Computed values

formula & symmetry & case & theory & result \\
\hline
Li$_3$BiTe$_4$ & Cmmm & - & HSE06 & ΔE$_f$ -0.59 eV per atom \\
MgBi$_2$Te$_4$ & R$\bar{3}$m & under +1.2% shear between [0001] and [1$\bar{1}$00] & SevenNet-l3i5+D3(BJ) (machine-learned potential) & strain energy 0.366 meV per atom; σ$_{shear}$ 0.315 GPa \\